DFT results

r²SCAN gives an unsupported (111) film with a thickness of 1.39 nm, made of titanium aluminide (P4/mmm, tetragonal) (hkl in the 4-atom cell basis, number of atomic layers = 6) (remark: not checked against measurements; magnetic here, unlike the bulk, perhaps spuriously) an E − E<sub>bulk</sub> per atom at 0 K of 0.244 eV per atom and an excess energy per unit nominal surface area at 0 K of 1.69 J m-2. RPBE on rescaled r2SCAN geometries gives a suspended 1.02 nm diameter [100]-oriented nanowire of titanium monosilicide (Pnma, orthorhombic) (Ti<sub>18</sub>Si<sub>18</sub> per period, 36 atoms in total) (remark: not checked against measurements) an E − E<sub>bulk</sub> per atom at 0 K of 0.701 eV per atom and an excess energy per unit nominal surface area at 0 K of 1.90 J m-2. r²SCAN gives an unsupported (01-11) film with a thickness of 1.17 nm, made of ditantalum nitride (P-3m1, trigonal) (slab of 15 atomic layers cleaved to leave Ta 0.18 Å above the underlying N plane on each face) (remark: not checked against measurements) an E − E<sub>bulk</sub> per atom at 0 K of 0.279 eV per atom and an excess energy per unit nominal surface area at 0 K of 1.95 J m-2. PBEsol on rescaled r2SCAN geometries gives a free-standing 1.34 nm diameter [100] nanowire of Os2Al3 (I4/mmm) (32 atoms per repeat, as Al19Os13) (remark: not checked against measurements) a per-atom excess energy E<sub>exc</sub> vs. bulk (0 K, extra atoms vs. Os metal) of 0.674 eV per atom and a nominal-area surface energy γ (0 K, excess atoms at the chemical potential of bulk Os metal) of 2.65 J m-2. r²SCAN predicts that an unsupported (110) film with a thickness of 0.84 nm, made of zirconium disilicide (Cmcm, orthorhombic) (14 atomic layers, symmetric Si termination, as-cut d<sub>12</sub> = 0.37 Å to the subsurface Si layer) (remark: not checked against measurements) has a per-atom excess energy E<sub>exc</sub> vs. bulk (0 K, extra atoms vs. diamond Si) of 0.437 eV per atom and an excess energy per unit nominal surface area at 0 K with diamond-structure silicon as the reference for surplus atoms of 1.75 J m-2. r2SCAN on rescaled PBEsol geometries predicts that a suspended 0.46 nm diameter [110]-oriented nanowire of nickel (Fm-3m, cubic) (4 atoms per unit cell) (remark: not checked against measurements) has an E − E<sub>bulk</sub> per atom at 0 K of 1.377 eV per atom and an excess energy per unit nominal surface area at 0 K of 2.45 J m-2. r²SCAN predicts that an unsupported (001) film with a thickness of 1.43 nm, made of Ru<sub>2</sub>Al<sub>3</sub> (I4/mmm, tetragonal) (slab of 10 atomic layers cleaved to leave Al 1.26 Å above the underlying Ru plane on each face) (remark: not checked against measurements) has an E − E<sub>bulk</sub> per atom at 0 K of 0.162 eV per atom and an excess energy per unit nominal surface area at 0 K of 1.37 J m-2. PBEsol on rescaled r2SCAN geometries predicts that an unsupported (001) film with a thickness of 4.12 nm, made of niobium arsenide (I4<sub>1</sub>md, tetragonal) (28 atomic layers thick, inequivalent surfaces, Nb termination on top) (remark: not checked against measurements) has an E − E<sub>bulk</sub> per atom at 0 K of 0.115 eV per atom and an excess energy per unit nominal surface area at 0 K of 2.19 J m-2. PBEsol on rescaled r2SCAN geometries predicts that a free-standing 1.12 nm thick (111) film of OsAl (Pm-3m) (13 atomic layers, both faces Al-terminated) (remark: not checked against measurements) has a per-atom excess energy E<sub>exc</sub> vs. bulk (0 K, extra atoms vs. Al metal) of 0.337 eV per atom and a nominal-area surface energy γ (0 K, excess atoms at the chemical potential of bulk Al metal) of 2.26 J m-2. RPBE on rescaled r2SCAN geometries gives an unsupported (010) film with a thickness of 0.46 nm, made of rhodium silicide (Pnma, orthorhombic) (3-atomic-layer-thick film) (remark: not checked against measurements) an E − E<sub>bulk</sub> per atom at 0 K of 0.609 eV per atom and an excess energy per unit nominal surface area at 0 K of 1.62 J m-2. RPBE on rescaled r2SCAN geometries gives an unsupported (0001) film with a thickness of 1.1 nm, made of niobium disilicide (P6<sub>2</sub>22, hexagonal) (5-atomic-layer-thick film) (remark: not checked against measurements) an E − E<sub>bulk</sub> per atom at 0 K of 0.358 eV per atom and an excess energy per unit nominal surface area at 0 K of 2.12 J m-2. PBEsol on rescaled r2SCAN geometries gives an unsupported (001) film with a thickness of 3.08 nm, made of diplatinum silicide (I4/mmm, tetragonal) (21-atomic-layer slab with two Si-terminated surfaces) (remark: not checked against measurements) a per-atom excess energy E<sub>exc</sub> vs. bulk (0 K, extra atoms vs. diamond Si) of 0.069 eV per atom and an excess energy per unit nominal surface area at 0 K with diamond-structure silicon as the reference for surplus atoms of 1.11 J m-2.